CH3O4PZn (R-3, #148) by r2SCAN+rVV10 => shear modulus 28.7 GPa, Young's modulus (Y) 69.9 GPa, Poisson's ratio (μ) 0.22, ρ 3.13 g/cm³, modulus of hydrostatic compression 41.4 GPa, universal elastic anisotropy index 0.27
Y3CSe2 (Immm) by r2SCAN => ε′(633 nm) 8.2, optical dielectric constant (imaginary part, 633 nm) 3.0